Computed values

RPBE//r2SCAN+rVV10 gives the removal of one surface atom as CH2(g) on H-terminated 2×1 diamond(100) surface (one H per dimer atom) carrying 2.0 adsorbed HF per nm² (1.01 nm² cell) (remark: not checked against measurements; a rebuilt layer, which a real surface needn't reach; an upper bound) a lowest-energy removal cost among the sites examined, any ligands taken off the surface of 5.05 eV. RPBE//r2SCAN+rVV10 gives the removal of one surface atom as GeO(g) on 2.4 O per nm² adsorbed on fully H-capped Ge(111) (one H on every topmost Ge) (1.25 nm² cell) (remark: not checked against measurements; an upper bound) a lowest-energy removal cost among the sites examined, any ligands taken off the surface of 2.92 eV. HSE06//r2SCAN+rVV10 gives the removal of one surface atom as SiF2(g) on silicon (111) surface, fully fluorine-terminated with one F per top Si atom, after adsorbing 5.2 F per nm² (1.15 nm² cell) (remark: not checked against measurements; a rebuilt layer, which a real surface needn't reach; an upper bound) a lowest-energy removal cost among the sites examined, any ligands taken off the surface of 1.95 eV.